First-principles data

compound, symmetry, method, mean atomic volume [Å³ per atom]
orthorhombic Ba2Pt, #63, DFT (PBE), 41.2
orthorhombic Ag2F6Zr, #31, DFT (r2SCAN), 14.4
orthorhombic GeRhSr, #62, DFT (r2SCAN), 20.8
cubic Be3Ni, #221, DFT (PBE), 8.5